DFT results

fergusonite gadolinium tantalate (C2/c), substitutional Cd on the Gd site, 1 in 4 by PBEsol -> total spin moment ms of the cell 20.02 Bohr magnetons, highest spin magnetic moment among all atomic sites 6.856 Bohr magnetons
tetragonal Ti2MoNi9 (P4/mmm), neutral Ni vacancy (site 1 of 4), 48-atom cell, from the pure elements by PET-OMat-S (machine-learned potential) -> formation enthalpy 1.8 eV
Bi3SbS3Te3 (Cm), I substituting for S (next to 3 Bi), 1 in 9 by rVV10 -> lattice parameter a 7.451 Å, b 4.349 Å, c 19.88 Å, doped-site bond distance d_avg, averaged over the 3 nearest neighbours 3.283 Å, change in average atomic volume 3.963 %
Ti2TaFe (P4/mmm), neutral Ta-on-Fe antisite, 32-atom cell by r2SCAN -> D(E) averaged from about 0.4 eV below to about 0.4 eV above EF 0.862 states/eV per atom
TaRu2In (P4/mmm), (110) surface, 4.5 Å film by PBEsol+DMFT -> largest lasting magnetic moment of any d shell in the paramagnetic regime 0.180 Bohr magnetons, maximum equal-time d-shell moment 1.523 Bohr magnetons, QP mass enhancement 1.174
orthorhombic TiCuB (Cmcm) by PBEsol -> θD from elastic constants 704.0 K
HfZrTiS6 (P3m1), P substituting for S (site 1 of 6), 1 in 24 by LDA (remark: doubtful: it includes the strain energy of another functional's geometry) -> energy of substitution 2.5 eV
MoFeGa (P-62m), neutral Fe vacancy (next to 2 Fe, 6 Ga and 3 Mo), 27-atom cell, from the pure elements by PBEsol -> formation enthalpy 1.5 eV